DFT results

Q: What does DFT (PBEsol) give for AgLiSn2Br6 in R3 (on the lattice of NaLiSn2Br6)?
A: The lowest zone-center optical phonon frequency (negative if imaginary) is 35.70 cm^-1, the direction-averaged optical dielectric constant is 5.159, the isotropically averaged refractive index n(λ → ∞) is 2.271 and the optical anisotropy Δn (ne − no) is -0.020.

Task: estimate the HSE06 hybrid DFT result for C11b Cr2Al in I4/mmm.
Answer: lowest zone-center optical phonon frequency (negative if imaginary) 256.3 cm^-1

Q: What does vdW-DF3-opt1 give for titanium orthosilicate in Cmmm, no. 65?
A: The lowest zone-center optical phonon frequency (negative if imaginary) is 103.4 cm^-1.

Task: estimate the PET-OMat-S (machine-learned potential) result for LiAg₂SbS₄ in I-4, no. 82 (-0.5% axial strain in the [110] direction).
Answer: lowest zone-center optical phonon frequency (negative if imaginary) 30.26 cm^-1

Q: What does HSE06 hybrid DFT give for Rh5Cd in P4/mmm?
A: The lowest zone-center optical phonon frequency (negative if imaginary) is 83.78 cm^-1.

Q: What does r2SCAN meta-GGA give for Ba₂RuN₂ in I4/mmm, no. 139?
A: The lowest zone-center optical phonon frequency (negative if imaginary) is 74.05 cm^-1.

Task: estimate the GFN1-xTB (tight binding) result for InGa4PAs4 in R3m.
Answer: lowest zone-center optical phonon frequency (negative if imaginary) 21.87 cm^-1

Task: estimate the PET-MAD-S 1.6 (machine-learned potential) result for AuCuIn₂O₄ in P-6m2, no. 187.
Answer: lowest zone-center optical phonon frequency (negative if imaginary) 32.45 cm^-1, directionally averaged lattice thermal conductivity κL at room temperature 13.04 W m⁻¹ K⁻¹, lattice thermal conductivity κ⊥ (normal to c) at room temperature 13.64 W m⁻¹ K⁻¹, c-axis κ_lat at room temperature 11.85 W m⁻¹ K⁻¹ and directionally averaged lattice thermal conductivity at room temperature without isotope scattering 13.13 W m⁻¹ K⁻¹

Q: What does DFT-LDA give for Sc₃Pb in P6₃/mmc, no. 194?
A: The lowest zone-center optical phonon frequency (negative if imaginary) is 75.07 cm^-1.

Task: estimate the DFT (PBEsol) result for RbK₃Zn₂As₂H₂ in Pm, no. 6 (-3.6% axial strain in the [001] direction).
Answer: lowest zone-center optical phonon frequency (negative if imaginary) 47.23 cm^-1, direction-averaged optical dielectric constant 6.066 and isotropically averaged refractive index n(λ → ∞) 2.463

Task: estimate the rev-vdW-DF2 result for CdSbAs in P3m1, no. 156.
Answer: lowest zone-center optical phonon frequency (negative if imaginary) 83.19 cm^-1

Q: What does HSE06 hybrid DFT give for Ca₃LaFe₄C₄ in I4mm, no. 107 (-1.5% biaxial strain parallel to (100))?
A: The lowest zone-center optical phonon frequency (negative if imaginary) is 89.52 cm^-1.

Q: What does HISS+SOC give for L12 TaRh₃?
A: The lowest zone-center optical phonon frequency (negative if imaginary) is 131.5 cm^-1.

Q: What does MACE-MPA-0 (machine-learned potential) give for Hf2NbC3 in P-3m1 (+1.6% uniaxial strain along [0001], other dimensions held)?
A: The lowest zone-center optical phonon frequency (negative if imaginary) is 111.2 cm^-1.

Q: What does HSE03 give for Au₂Se in P-3m1, no. 164?
A: The lowest zone-center optical phonon frequency (negative if imaginary) is 79.45 cm^-1.

Task: estimate the DFT (PBEsol) result for TaNiGa in F-43m, no. 216.
Answer: lowest zone-center optical phonon frequency (negative if imaginary) 203.9 cm^-1